Computed values

AlCrF6 in R-3, at 600 K | r2SCAN+U | ω at 50% κph accumulation: 104 1/cm | ω at 90% κph accumulation: 364 1/cm
La3Ni2O7 in Cmcm, at 300 K | r2SCAN+U | ω at 50% κph accumulation: 80 1/cm | ω at 90% κph accumulation: 515 1/cm